Simulation summary

When the reaction O-[C3H9Si]* + ZnEt2 → O-ZnEt* + [C3H9Si]Et (ZnEt2 = diethylzinc) at a full inhibitor layer of (dimethylamino)trimethylsilane (bound by SiMe3(NMe2) + H* → SiC3H9* + C2H7N; 2.5 per nm²), less one molecule per cell, on amorphous HfO₂ with 6.7 OH per 100 Å² of surface (1.19 nm² cell) is calculated with rev-vdW-DF2//r2SCAN+rVV10 (remark: not checked against measurements; one patch of a glass that a learned potential made), the transition-state energy (relative to the separated reactants) is 1.41 eV, the activation barrier (from the adsorbed state) is 2.13 eV, the reaction energy (from the separated reactants to the adsorbed products) is -0.15 eV and the reaction energy (from the separated reactants to the separated products) is 0.15 eV.
When the reaction [C8H17S]* + Ru(EtCp)2 → EtCp* + [C8H17S]Ru(EtCp) (Ru(EtCp)2 = bis(ethylcyclopentadienyl)ruthenium) at a full inhibitor layer of 1-octanethiol (bound by OctSH → C8H17S* + ½ H2; 5.7 per nm²), less one molecule per cell, on clean Ru(0001) surface (1.57 nm² cell) is calculated with r2SCAN+rVV10 (remark: not checked against measurements; a higher saddle may lie on the way; an inhibitor lifts off the surface, over an unknown barrier; from a constrained structure, not a true saddle; includes a rearrangement of the surface; the reference layer relaxed to a lower form; the top may be a constrained point on the way into the layer), the transition-state energy (relative to the separated reactants) is 2.81 eV and the activation barrier (from the adsorbed state) is 3.35 eV.
We ran optB88-vdW//r2SCAN+rVV10 on the reaction MoO2Cl2 → MoO2Cl2* (between the inhibitors) at a full inhibitor layer of ethanol (bound by EtOH → C2H5O* + ½ H2; 6.7 per nm²), less one molecule per cell, on clean W(110) surface (1.48 nm² cell) (remark: not checked against measurements; the inhibitors move aside, over an unknown barrier; the reference layer relaxed to a lower form; the top may be a constrained point on the way into the layer) and found that its transition-state energy (relative to the separated reactants) is -0.43 eV.